{"formula": "amorphous In-Ga oxide (In:Ga = 1:1)", "case": "O atom (bonded to 1 In and 2 Ga at 1.89 to 2.17 Å), defect-free, quenched sample 6", "xc": "r2SCAN", "remark": "such values missed their lab check; a learned potential made the glass", "nuclear quadrupole coupling constant C_Q of ¹⁷O [MHz]": 4.09, "asymmetry parameter of the nuclear quadrupole interaction": 0.51}
{"formula": "pristine TiN(100)", "case": "ordered monolayer of the alkyne C20H38 (R-C≡CH → RCC* + ½ H2, R = octadecyl), 4.48 molecules per nm², 2 per cell", "xc": "optB88-vdW on rev-vdW-DF2 geometries", "remark": "this kind of calculation missed its lab check; such changes were mostly too negative; noisy by about 0.05 eV", "WF shift vs. uncoated substrate [eV]": 0.69}
{"formula": "gas-phase ion-pair formation e⁻ + VCp(OH) → VCp⁺ + OH⁻ + e⁻", "xc": "ωB97M-V//ωB97X-D3(BJ)", "remark": "not checked against measurements", "thermochemical threshold E_th(0 K) [eV]": 9.31}
{"formula": "4H-carborundum", "sg": "P6_3mc", "case": "defect pair of O in an interstitial position and Sc on the Si site, 4H polytype, charge -3, Cs symmetry", "xc": "HSE06 at r²SCAN's lattice", "⟨d(O–Si)⟩ over 3 Si neighbors of the defect O [angstrom]": 1.772}
{"formula": "adsorbate-free W(110)", "case": "C atom (in C8H21N2Si; bonded to H, N and C, and to 2 W of the surface) of reacted SiH2(NEt2)2 (split into C8H21N2Si (on W) and H (on W)), coverage 0.67 per nm²", "xc": "r²SCAN ΔSCF on r²SCAN+rVV10 geometries", "remark": "not checked against measurements; other products may be lower", "core-level C 1s binding-energy shift (relative to C bonded to 2 H, N and C in gaseous SiH2(NEt2)2, after adding the adsorbate-free surface's work function) [eV]": -0.75, "initial-state part of the C 1s shift (relative to C bonded to 2 H, N and C in gaseous SiH2(NEt2)2, after adding the adsorbate-free surface's work function) [eV]": 2.58, "final-state (screening) part of the C 1s shift (relative to C bonded to 2 H, N and C in gaseous SiH2(NEt2)2, after adding the adsorbate-free surface's work function) [eV]": -3.33}
{"formula": "(0001)-oriented wurtzite Al0.67Sc0.33N between short-circuited titanium-terminated TiN(111) electrodes", "case": "8 cation planes thick, ordered alloy with zigzag chains of the rarer cation, rock-salt TiN strained to fit the film, single domain, with Y in place of all the outermost cations at its top interface, polarized toward the top interface, at the interface that the polarization points toward", "xc": "r²SCAN+rVV10", "remark": "not checked against measurements; the electrode is strained by up to 5.6%; an interface reacted", "film–electrode spacing, measured from the outermost cations to the first electrode plane [angstrom]": 2.87, "buckling Δz of the first electrode plane [angstrom]": 0.19, "QTAIM charge per unit area on the closer half of the electrode [e/nm²]": 5.83, "average Bader charge of the film's outermost N atoms [e]": -1.83, "signed distance from the film's outermost cation plane to its outermost nitrogen atom (outward positive) [angstrom]": 1.53}
{"formula": "amorphous 1:3:6 indium-gallium-zinc oxide", "case": "O atom (of a hydroxyl; neighbours Zn at 2.01 Å (which has 4 O), Zn at 2.01 Å (4 O), Ga at 2.03 Å (5 O); H at 0.997 Å; 1.0 Å from the defect) at interstitial H (charge +1; as a hydroxyl; nearest metals Zn at 2.3 Å, Zn at 2.4 Å, Ga at 2.5 Å, Zn at 2.6 Å and Ga at 2.7 Å), 1 eV broadening, energy scale calibrated to ZnO's measured peak", "xc": "r²SCAN with a full core hole", "remark": "not checked against measurements; a learned potential made the glass", "O K-edge XANES peak height (absolute cross section, peak 1 of 2) [Mb]": 0.91, "O K-edge XAS peak cross-section (peak 2 of 2) [Mb]": 1.77}
{"formula": "Ta4N3", "sg": "I4/mmm", "case": "interstitial H (H_i) diffusion, at the highest saddle for diffusion in three dimensions, H next to 2 Ta and 2 N", "xc": "r2SCAN", "minimum H-Ta distance [angstrom]": 1.63, "minimum H-N distance [angstrom]": 1.80, "separation of the hydrogen atom from the closest ideal H-neighboring nitrogen lattice site [angstrom]": 1.55, "hydrogen hopping distance [angstrom]": 5.30}
{"formula": "Si(111), with one OH on each top Si atom", "case": "ordered monolayer of the aminosilane C10H17NSi (O-H* + R-SiMe2(NMe2) → O-SiMe2R* + HNMe2, R = phenyl), 2.23 molecules per nm², 2 per cell", "xc": "rev-vdW-DF2", "remark": "this kind of calculation missed its lab check", "monolayer thickness (top atom of the uncoated surface to top atom of the molecules, excluding H) [angstrom]": 4.6}
{"formula": "RuCp2 adsorbed on AlN(10-10), with one F on each top Al and one H on each top N", "case": "coverage 1.08 per nm², intact", "xc": "r²SCAN+rVV10", "Q_Bader(adsorbate), net [e]": 0.04, "change in vacuum level on adsorption [eV]": -0.38}
{"formula": "bare diamond(100) with an (2×1) reconstruction of symmetric dimers", "case": "O atom (bonded to Mo, and to C of the surface) of intact adsorbed MoO2Cl2, coverage 0.99 per nm²", "xc": "HSE06 ΔSCF on r²SCAN+rVV10 geometries", "remark": "its lab check passed, but had no case like this; partly dissociated, with a bond stretched by over 18%", "O 1s core ionization energy (relative to the vacuum level of the surface with no adsorbate, calibrated using one experimental peak) [eV]": 536.97}
{"formula": "NbSi2", "sg": "P6222", "case": "Al on Si's site, rich limits set by the pure elements or spontaneous vacancies, ignoring other compounds", "xc": "r2SCAN", "remark": "not checked against measurements", "dissolution energy of Al from bulk Al (Nb-rich) [eV]": -0.64, "dissolution energy of Al from bulk Al (Si-rich) [eV]": 0.16}
{"formula": "Ta4N5", "sg": "I4/m", "case": "Rh on the Ta site, rich limits set by the pure elements or spontaneous vacancies, ignoring other compounds", "xc": "PBEsol on r²SCAN geometries", "remark": "not checked against measurements", "dissolution energy of Rh from bulk Rh (Ta-rich) [eV]": 4.96, "dissolution energy of Rh from bulk Rh (N-rich) [eV]": 2.13}
{"formula": "bare Pt(111) substrate", "case": "ordered monolayer of the carboxylic acid C13H23F3O2 (R-COOH → RCOO* + ½ H2, R = 12,12,12-trifluorododecyl)", "xc": "rev-vdW-DF2", "remark": "this kind of calculation missed its lab check", "most stable coverage by energy per molecule (among 3.75, 4.28 and 5) [molecules/nm²]": 3.75}
{"formula": "C2 adsorbed on Al/Co-terminated CoAl(110) precovered with 6.6 AlCl per nm²", "case": "0.91 nm² cell", "xc": "rev-vdW-DF2", "shortest interfacial C–Al bond, adsorbate C to surface Al [angstrom]": 1.96, "shortest interfacial C–Co bond, adsorbate C to surface Co [angstrom]": 2.09, "C–C bond distance in the adsorbate [angstrom]": 1.32}
{"formula": "bare tetragonal SrTiO3(001), SrO-ended", "case": "ordered monolayer of the sulfonic acid C6H6O3S (R-SO3H → RSO3* + H*, R = phenyl, H* on a surface anion), 3.3 molecules per nm², 1 per cell", "xc": "rev-vdW-DF2", "remark": "this kind of calculation missed its lab check; such changes were mostly too negative", "change in work function after coating, taken as the vacuum-level step with band bending neglected [eV]": 0.91}
{"formula": "11.6 HBr nm⁻² on initially bare hexagonal La2O3(0001)", "case": "1.20 nm² cell", "xc": "HSE06//r²SCAN+rVV10", "remark": "a rebuilt layer, which a real surface needn't reach", "valence band maximum of the slab's upper half relative to vacuum [eV]": -7.57, "E_LUMO − E_vac for the upper half of the slab [eV]": -2.99}
{"formula": "hydroxylated anatase TiO2(001) with 4.7 μ1-OH per nm²", "case": "etch step *Ti + *OH + HF(g) → *Ti-F + H2O(g) (HF turning OH into H2O), 1.28 nm² cell", "xc": "RPBE//r²SCAN+rVV10", "remark": "not checked against measurements", "E_ads of the reactant prior to reaction (more negative = stronger binding) [eV]": -0.44, "best-site net reaction energy including product desorption, relative to the separated reactants [eV]": -0.53, "reaction energy before product desorption, relative to the separated reactants [eV]": 0.24}
{"formula": "vanadium disilicide", "sg": "P6_222", "case": "interstitial F (F_i) diffusion, in the fastest direction, along [001]", "xc": "RPBE + harmonic transition-state theory on rescaled r²SCAN geometries and vibrations", "remark": "not checked against measurements; most of the impurity would be trapped at vacancies, so a measured diffusivity would be lower; reaching this path from the most stable site may cost more", "log₁₀[D(100 °C)/(m² s⁻¹)]": -13.0, "log₁₀[D(400 °C)/(m² s⁻¹)]": -10.0, "log₁₀[D(800 °C)/(m² s⁻¹)]": -8.7, "Arrhenius activation energy E_a of diffusion at 400 °C [eV]": 0.48, "log10 D_0 (D_0 in m²/s, T = 400 °C)": -6.4}
{"formula": "oxygen vacancy near the interface of germanium (110) with GeO2", "case": "5.2 Å into the amorphous GeO2 from interface 1, at a site bonded to 2 Ge", "xc": "HSE06", "remark": "one site in one model; one charge is only metastable; this method missed its lab check", "defect level (+2/0) above E_V of a-GeO2 [eV]": 2.30, "separation between the amorphous GeO2 conduction-band edge and the +2/0 trap level, E_C − E_t [eV]": 2.88, "+1/0 CTL with respect to the VBM of Ge [eV]": -1.66, "CTL (+1/0) depth below the Ge CBM [eV]": 2.32, "defect level (+1/0) above E_V of a-GeO2 [eV]": 1.63, "separation between the amorphous GeO2 conduction-band edge and the +1/0 trap level, E_C − E_t [eV]": 3.56}
{"formula": "elementary step CH3CH(CH3)NCHCNCH(CH3)CH3* → CH3CH(CH3)NCHCNC(CH3)CH3* + H* at the Co/Si-terminated (110) surface of CoSi2", "xc": "harmonic transition-state theory on r²SCAN+rVV10//rev-vdW-DF2", "remark": "the same calculation in rev-vdW-DF2 missed its lab check on barriers", "log10(k_1/s⁻¹), forward step, T = 200 °C": 2.9, "log10(k_1/s⁻¹), forward step, T = 300 °C": 4.6, "log10(k_1/s⁻¹), forward step, T = 400 °C": 5.8, "log10 of the reverse reaction rate per site in s⁻¹ at unit coverages and 300 °C": 6.5}
{"formula": "iridium monosilicide", "sg": "Pnma", "case": "phosphorus trapped by the iridium vacancy, P next to 5 Ir, one Si atom moved from its own site to a site of Ir, including the vacancy's formation, P taken from P2 gas, removed Ir referred to the pure element", "xc": "r2SCAN", "remark": "not checked against measurements", "solution energy without ZPE correction [eV]": 1.00, "zero-point-corrected energy of solution ΔE_sol [eV]": 1.05}
{"formula": "monoclinic zirconium(IV) oxide", "case": "defect pair of Si on the Zr site and Ge on the Zr site, charge -1, spin 1/2, about C1 symmetry, nucleus: O with 1 Ge at 1.82 Å and 2 Zr at 2.11 to 2.18 Å, 1.82 Å from the atom with the most spin", "xc": "HSE06", "remark": "this charge is never the stable one", "¹⁷O A-tensor eigenvalue of smallest magnitude [MHz]": -36.3, "oxygen-17 hyperfine interaction tensor eigenvalue with the middle absolute value [MHz]": -36.8, "largest-magnitude principal value of the ¹⁷O hyperfine tensor [MHz]": -68.1, "A_iso^core(¹⁷O) [MHz]": 7.82}
{"formula": "a-SiO2 (4.1 OH/nm²)", "case": "C atom (in a molecule with no bond to the surface; bonded to 3 H and C) of intact adsorbed HNEtMe, coverage 0.69 per nm²", "xc": "r²SCAN ΔSCF on r²SCAN+rVV10 geometries", "remark": "not checked against measurements; one small patch, and a learned potential made the glass; the surface is metastable, as it has a lower form; at best metastable, as a reacted form is lower", "core-level C 1s binding-energy shift (relative to C bonded to 3 H and C in gaseous HNEtMe) [eV]": -0.45, "initial-state part of the C 1s shift (relative to C bonded to 3 H and C in gaseous HNEtMe) [eV]": 0.52, "final-state (screening) part of the C 1s shift (relative to C bonded to 3 H and C in gaseous HNEtMe) [eV]": -0.97}
{"formula": "bare Al(111) substrate", "case": "ordered monolayer of the alcohol C4H10O (R-OH → RO* + ½ H2, R = butyl), 4.15 molecules per nm², 2 per cell", "xc": "rev-vdW-DF2", "remark": "this kind of calculation missed its lab check; such changes were mostly too negative; a thicker slab binds a little more weakly", "WF shift vs. uncoated substrate [eV]": -1.82}
{"formula": "Ga-Zn-O in the amorphous phase (Ga:Zn at. ratio 5:1)", "case": "Ga atom (with a share of the trapped electrons; neighbours O at 1.95, 1.96, 2.00 and 2.05 Å; nearest metal Ga at 2.46 Å; 1.81 Å from the defect) at an O vacancy (charge 0; the missing O was bonded to 3 Ga and 1 Zn; nearest metals Ga at 1.6 Å, Ga at 1.8 Å, Ga at 2.1 Å, Zn at 2.7 Å and Ga at 3.5 Å)", "xc": "r2SCAN", "remark": "such values missed their lab check; a learned potential made the glass", "⁷¹Ga QCC (C_Q) [MHz]": 16.5, "asymmetry parameter of the nuclear quadrupole interaction": 0.45}
{"formula": "a bilayer of GaSe-type GaInS2 (S-Ga-In-S from the bottom) on ZrS2 in AbC AccA stacking", "case": "sites lettered from the bottom, anions in capitals, strained to a common lattice", "xc": "HSE06-D3(BJ) on r²SCAN+rVV10 geometries", "remark": "not checked against measurements", "electrostatic potential of the top vacuum region relative to the bottom one [mV]": -452.6}
{"formula": "initially bare monoclinic HfO2(-111), then modified (O replaced by 2 F: 0.8 per nm²)", "case": "recoil ejection of HfF2 from the surface, kick along the outward normal to the group HfF2 as a whole with ligands that it shared with its neighbours, which has 5 Hf-O and 3 F-Hf bonds to the surface and whose Hf lies 1.23 Å below the highest atom, 1.31 nm² cell at 0 K", "xc": "r²SCAN+rVV10 on r²SCAN geometries", "remark": "not checked against measurements", "single-point removal energy of neutral HfF2 with no geometry optimization [eV]": 22.13}
{"formula": "near-interface V_O, monoclinic HfO2(001) on amorphous SiO2", "case": "6.0 Å into the amorphous SiO2 from interface 1, total charge 0, reaction: Si-Si + NH3 → Si-NH2 + H-Si", "xc": "r²SCAN + transition-state theory with a kT/h prefactor", "remark": "one path at one site in one model; not checked against measurements", "decadic logarithm of the forward rate constant in 1/s, corrected for zero-point energy, at 125 °C": -9.4, "decadic logarithm of the forward rate constant in 1/s, corrected for zero-point energy, at 400 °C": -0.1, "zero-point-corrected log10 of the reverse reaction rate in s⁻¹ at 125 °C": -14.8, "zero-point-corrected log10 of the reverse reaction rate in s⁻¹ at 400 °C": -3.2}
{"formula": "zinc-blende GaAs", "sg": "F-43m", "case": "interstitial Cr, charge +1, 5 unpaired electrons", "xc": "HSE06", "chromium–arsenic distance for the 4 closest arsenic neighbors [angstrom]": 2.55, "stretching force constant between chromium and each of its 4 nearest arsenic atoms [eV/Å²]": 4.2, "chromium–gallium distance for the 6 closest gallium neighbors [angstrom]": 2.89, "stretching force constant between chromium and each of its 6 nearest gallium atoms [eV/Å²]": 1.2}
{"formula": "hydroxylated α-Al2O3(0001), with 15.3 bridging OH per nm²", "case": "gain peak (mostly the O-H stretch of OH bonded to two Al) in the infrared difference spectrum (after less before, reacting groups only, field normal to the surface, 20 cm-1 line width) of the step O-H* + (O)2MoF4* → (O)3MoF3* + HF (earlier: MoF6 binds at O-H and loses F as HF, then the grafted group loses F as HF to another O-H), 1.4 nm² cell", "xc": "r²SCAN+rVV10", "remark": "not checked against measurements; the product may have lower forms", "per-cell gain in infrared absorption intensity, given as that of one equally tall line [km/mol]": 14}
{"formula": "N2 adsorbed on Mo(110) precovered with 1.1 PhMe per nm²", "case": "1.75 nm² cell", "xc": "rev-vdW-DF2", "adsorbate net charge from Bader charge analysis [e]": -1.46, "work-function difference between the surface with and without the adsorbate [eV]": -0.01, "highest-frequency harmonic mode of the adsorbate [cm^-1]": 1074}